| Crystal | Symmetry | System | Functional | Remark | Result |
|---|---|---|---|---|---|
| Mg2PdBi | P4/mmm | - | HSE | doubtful: it includes the strain energy of another functional's geometry | formation energy per atom -0.50 eV atom⁻¹ |
| monoclinic Cu2HgSiSeTe3 | Cm | - | GGA-PBEsol | - | DOS within ~0.4 eV of E_F 0.107 states/eV per atom |
| tetragonal MnNiN2 | I-42d | Cu substituting for Ni (Cu_Ni), 1 out of 8 | r2SCAN+rVV10 | - | substitution energy 0.61 eV |
| monoclinic Cd2HgO3 | Cm | neutral Cd vacancy (V_Cd), 30-atom simulation cell | TM | - | net spin magnetisation per cell 2 μB; largest atomic spin magnetic moment 0.243 μB |
| orthorhombic W7Ag (100) | Cmmm | slab thickness = 7.9 Å | r2SCAN+SOC | - | WF 4.22 eV |
| monoclinic MgFeF4 (001) | C2/c | slab thickness = 7.1 Å | GGA-PBEsol | - | surface energy γ 0.49 J/m² |
| trigonal Pt2NiCu9 | P-3m1 | - | GGA-PBEsol | - | bulk modulus B 193 GPa |
| TaNiSi | P-62m | neutral Ta vacancy, 27-atom cell, from the pure elements | TM | doubtful: it includes the strain energy of another functional's geometry | E_f 2.04 eV |